{"compound": "adlayer of MoCp on Mo(321)", "system": "simulation cell of 1.67 nm² in the surface plane", "method": "RPBE//rev-vdW-DF2", "remark": "not checked against measurements; at best metastable in rev-vdW-DF2; a forced packing, past saturation", "mean formation energy per adsorbate (5.4 per nm², against Mo(s), CH4(g) and H2(g)) [eV]": 7.97}